First-principles data

Q: What does DFT (r2SCAN) give for tantalum gold zinc carbide (Ta₄AuZnC₂) (space group P6̄m2)?
A: The density of electronic states at ε_F is 0.47 per eV per atom.

Q: What does DFT (r2SCAN) give for cesium mercury fluoride (CsHg₃F₉) (space group P6/mmm)?
A: The density of electronic states at ε_F is 0.31 per eV per atom.

Task: estimate the DFT (r2SCAN) result for the Zr-Ta-Mo compound Zr₂Ta₃Mo (space group R3̄m).
Answer: density of electronic states at ε_F 1.25 per eV per atom

Task: estimate the DFT (r2SCAN) result for GaZrSe (space group I4/mmm).
Answer: density of electronic states at ε_F 0.40 per eV per atom

Task: estimate the DFT (r2SCAN) result for Ta₃SiN (space group Cmcm).
Answer: density of electronic states at ε_F 0.33 per eV per atom

Q: What does DFT (r2SCAN) give for lanthanum platinum oxide (La₃PtO₇) (space group Cmcm)?
A: The density of electronic states at ε_F is 0.40 per eV per atom.

Q: What does DFT (r2SCAN) give for Hf4GeSe5 (space group C2/m)?
A: The density of electronic states at ε_F is 0.30 per eV per atom.

Q: What does DFT (r2SCAN) give for the Ba-Pt-Ga-Sn compound Ba₂Pt₆GaSn (space group C2/m)?
A: The density of electronic states at ε_F is 0.32 per eV per atom.

Q: What does DFT (r2SCAN) give for B2 RuSi?
A: The density of electronic states at ε_F is 0.12 per eV per atom.

Task: estimate the DFT (r2SCAN) result for nickel indium arsenide (Ni₃InAs) (space group Pmmn).
Answer: density of electronic states at ε_F 0.50 per eV per atom

Task: estimate the DFT (r2SCAN) result for the Tb-Pt-In compound Tb₂Pt₇In₁₆ (space group Cmmm).
Answer: density of electronic states at ε_F 0.40 per eV per atom

Q: What does DFT (r2SCAN) give for strontium ruthenium iridium phosphide (SrRuIrP₂) (space group I4̄m2)?
A: The density of electronic states at ε_F is 0.30 per eV per atom.

Task: estimate the DFT (r2SCAN) result for the Y-Ti-Pd compound YTiPd₆ (space group P4/mmm).
Answer: density of electronic states at ε_F 0.25 per eV per atom

Task: estimate the DFT (r2SCAN) result for the Ni-Pd-Pt compound NiPd₂Pt (space group P4mm).
Answer: density of electronic states at ε_F 0.71 per eV per atom

Q: What does DFT (r2SCAN) give for Zr3Fe2Zn3 (space group P-62m)?
A: The density of electronic states at ε_F is 0.68 per eV per atom.

Q: What does DFT (r2SCAN) give for the Ba-Sr-Zn compound Ba₆Sr₃Zn (space group P2₁/m)?
A: The density of electronic states at ε_F is 0.79 per eV per atom.

Q: What does DFT (r2SCAN) give for Ni5AuZn4 (space group P4/mmm)?
A: The density of electronic states at ε_F is 0.53 per eV per atom.

Q: What does DFT (r2SCAN) give for Hf4Zn (space group I4/mmm)?
A: The density of electronic states at ε_F is 1.02 per eV per atom.

Q: What does DFT (r2SCAN) give for the Sc-Cu-Zn compound Sc₂Cu₂Zn₁₅ (space group R3̄m)?
A: The density of electronic states at ε_F is 0.36 per eV per atom.

Task: estimate the DFT (r2SCAN) result for the Rh-Pd-Sn compound RhPd₃Sn₄ (space group Pm).
Answer: density of electronic states at ε_F 0.25 per eV per atom

Task: estimate the DFT (r2SCAN) result for Mg3MnPd4 (space group P4/mmm).
Answer: density of electronic states at ε_F 0.27 per eV per atom

Task: estimate the r2SCAN+U result for yttrium nickel oxide (YNiO₃) (space group P6₃cm).
Answer: density of electronic states at ε_F 0.042 per eV per atom

Q: What does DFT (r2SCAN) give for the Ac-Pd-Au compound Ac₂Pd₂Au (space group Cmmm)?
A: The density of electronic states at ε_F is 0.60 per eV per atom.

Task: estimate the DFT (r2SCAN) result for the Sc-Ta-Co compound ScTaCo₄ (space group F4̄3m).
Answer: density of electronic states at ε_F 0.60 per eV per atom